compound; symmetry; system; functional; smallest nearest-neighbour separation between rhenium atoms [Å]; closest Re···Cu contact [Å]; smallest nearest-neighbour separation between copper atoms [Å]
copper; Fm-3m; randomly placed Re atoms on Cu sites, c = 12.0/100 per lattice site; PBEsol; 2.35; 2.50; 2.42